First-principles data

r2SCAN+U gives V₂SiO₆ in P2₁/c, No. 14 (remark: the magnetic order is undecided) a magnetic moment per atom of 0.22 μB per atom.
r2SCAN+rVV10 gives CoBr₂ in Pna2₁, No. 33 a magnetic moment per atom of 0.00 μB per atom.
r2SCAN+U gives SrCo₂GeO₆ in Pnma, No. 62 a magnetic moment per atom of 0.00 μB per atom.
r2SCAN predicts that NbFe₂Rh₃ in P4/mmm, No. 123 (remark: the magnetic order is undecided) has a magnetic moment per atom of 0.00 μB per atom.
r2SCAN+U gives Li₂Ni₂Mo₃O₁₂ in C2/c, No. 15 a magnetic moment per atom of 0.00 μB per atom.
r2SCAN gives Ti₆Mn₆Fe₃Ga₂Si in C2/m, No. 12 a magnetic moment per atom of 0.79 μB per atom.
r2SCAN predicts that Ta2WNi9 in I4/mmm has a magnetic moment per atom of 0.00 μB per atom.
r2SCAN predicts that MnCu₂ in Cmme, No. 67 has a magnetic moment per atom of 0.00 μB per atom.